Computed values

SnSi₃Ge₄ (Cm), Cm-type order, 46% pairs of dissimilar atoms by DFT-PBE => enthalpy of formation 0.1 eV/atom
VMo2GeSi5 (Cm) by DFT (LDA) (remark: doubtful: it includes the strain energy of another functional's geometry) => enthalpy of formation -0.5 eV/atom